Calculations on ordered Mg<sub>0.75</sub>Zn<sub>0.25</sub>O (space group Pm-3m) with PBE+D4 yield a ΔE (vs. R-3m phase) of -1.66 meV/atom.